Computed values

[r2SCAN] AlNi (Pm-3m), free-standing [100] NW (diameter 0.46 nm), 4 atoms per unit cell, composition Al2Ni2: fractional coordination loss 1 − ⟨Z⟩/Z_bulk of the ideal cut (neighbors within 2.97 Å) = 50 %, fraction of undercoordinated atoms in the ideal bulk-cut structure = 100 %
[HSE06 (partly with r²SCAN force constants) + T-matrix and Boltzmann transport] cubic InP (F-43m), oxygen incorporated on the phosphorus sublattice (O(P)), [defect] = 1×10²⁰ cm⁻³, q = +1, ignoring scattering from mobile carriers (remark: the same calculation in r2SCAN missed its lab check on dopants that give free carriers; the defect's scattering is probably a little low; the change in the bonds probably reaches beyond the atoms calculated): lattice thermal conductivity at 300 K with defect scattering from force-constant changes only = 46.2 W m⁻¹ K⁻¹